Computed values

We ran r²SCAN on CaMg4Zn2 (space group R-3m) and found that its unscreened free-carrier plasma energy ħω_p is 5.54 eV, its minimum unscreened plasma energy over polarizations is 4.69 eV, its ħω of the lowest plasmon is 10.84 eV, its −ε_1/ε_2 at 633 nm is 1.2, its total solar absorptance of an opaque surface is 25 % and its visible light transmittance of a 10 nm film is 26 %.